{"compound": "trigonal SnInCuAu", "space_group": "P3m1", "method": "r²SCAN+D3(BJ)-ATM+SOC", "remark": "doubtful: it includes the strain energy of another functional's geometry", "energy of mixing from AuCuSn2 and AuCuIn2 in the P-3m1 structure [meV/atom]": -17.10}
{"compound": "Au2Cu2In3Sn", "space_group": "P3m1", "method": "MACE-MPA-0 (machine-learned potential)", "remark": "doubtful: the cell and its end members may not have kept one structure", "energy of mixing from AuCuSn2 and AuCuIn2 in the P-3m1 structure [meV/atom]": -0.606}